DFT results

Calculations on Na2IrTeO6 (space group R3) with r2SCAN yield a CBM effective mass of 11.00 m0. Calculations on HfRh4Zn3 (space group R-3m) with r2SCAN yield a shear modulus μ of 75.9 GPa, an elastic modulus (E) of 202 GPa, a negative ratio of transverse to axial strain of 0.33, a crystal density of 11.5 g/cm3, a bulk modulus B of 196 GPa and an A^U of 0.47. With r²SCAN+rVV10, we obtain for CsK2InAs2 (space group Ibam) a magnitude of CQ(K) of 4.70 MHz, a highest ν_NQR(K) of 2.41 MHz, a Vzz(In) of 1.11 ×10²¹ V/m², a (Vxx − Vyy)/Vzz at the In site of 0.91, a magnitude of CQ(In) of 20.7 MHz and a highest ν_NQR(In) of 3.20 MHz. Calculations on BiCoPa2O8 (space group I-4) with HSE06 yield a calculated smallest direct gap of 2.10 eV and a bandgap calculated with spin–orbit coupling (SOC) of 2.03 eV.